Computed values

r2SCAN+rVV10 on rev-vdW-DF2 geometries predicts that an ordered monolayer of the carboxylic acid C13H26O2 (R-COOH → RCOO* + H*, R = dodecyl, H* on a surface anion) on (001) face of bare monoclinic HfO2 (remark: this kind of calculation missed its lab check; at one density or more, includes a rearrangement of the surface) has a packing density with the lowest energy per molecule (out of 2.53 and 3.79) of 2.53 molecules/nm².